Calculated properties

[r²SCAN on PBEsol geometries] wolfram [No. 229], randomly distributed Zn_W substitutional defects, 3.0 defects per 100 lattice sites: estimated relative weight of W states in the Fermi-level PDOS = 99 %, estimated relative weight of Zn states in the Fermi-level PDOS = 1 %